DFT results

## pristine surface of amorphous InGaZnO₄, Zn atom (in C2H5Zn; bonded to C, and to 2 O of the surface) of reacted ZnEt2 (split into C2H5Zn (on O) and C2H5 (on In)), areal coverage of 0.86 per square nanometer
PBEsol ΔSCF on r2SCAN+rVV10 geometries results
remark: not checked against measurements; one small patch, and a learned potential made the glass; other products may be lower
core-level Zn 2p3/2 binding-energy shift (relative to Zn bonded to 2 C in gaseous ZnEt2): -1.27 eV